Computed values

Task: estimate the r²SCAN result for Gd5Pd2O12 in C2/m.
Answer: average QTAIM charge of Gd 2.18 e, average QTAIM charge of Pd 1.55 e and average QTAIM charge of O -1.16 e

Task: estimate the r²SCAN result for Ta5B2P in I4/mcm.
Answer: average QTAIM charge of Ta 0.92 e, average QTAIM charge of B -1.41 e and average QTAIM charge of P -1.77 e

Q: What does r²SCAN give for HfPt4Zn2Ga in P4/mmm?
A: The average QTAIM charge of Hf is 1.91 e, the average QTAIM charge of Pt is -0.97 e, the average QTAIM charge of Zn is 0.56 e and the average QTAIM charge of Ga is 0.84 e.

Q: What does r2SCAN+rVV10 give for Ba3GeS5 in Pnma?
A: The average QTAIM charge of Ba is 1.50 e, the average QTAIM charge of Ge is 1.42 e and the average QTAIM charge of S is -1.18 e.

Q: What does r²SCAN give for Zr10VBi5 in I422?
A: The average QTAIM charge of Zr is 0.86 e, the average QTAIM charge of V is -0.69 e and the average QTAIM charge of Bi is -1.58 e.

Q: What does r²SCAN give for Ca3PtP2 in Pnma?
A: The average QTAIM charge of Ca is 1.39 e, the average QTAIM charge of Pt is -1.11 e and the average QTAIM charge of P is -1.54 e.

Q: What does r2SCAN+rVV10 give for GaBi (gallium bismuthide) in P2_1/m?
A: The average QTAIM charge of Ga is 0.03 e and the average QTAIM charge of Bi is -0.03 e.

Task: estimate the r2SCAN+rVV10 result for Fe(C3H6O)2(SCN)2 in P-1.
Answer: average QTAIM charge of N -1.44 e, average QTAIM charge of H 0.07 e, average QTAIM charge of Fe 1.46 e, average QTAIM charge of C 0.34 e, average QTAIM charge of O -1.24 e and average QTAIM charge of S 0.15 e